Computed values

HfO2 in the tetragonal P42/nmc structure with Nd replacing 6.25% of the cations, charge-balanced by vacancies on 1.56% of the O sites, clamped to the polar phase's (001) plane at -2% biaxial strain, in its own lowest orientation, one quasi-random Hf30Nd2O63 cell / r2SCAN+rVV10 (remark: the tetragonal cell is distorted, and is tetragonal only on average) / unit-cell volume per cation site 32.80 Å3 / average in-plane stress (positive = tensile, negative = compressive) -8.1 GPa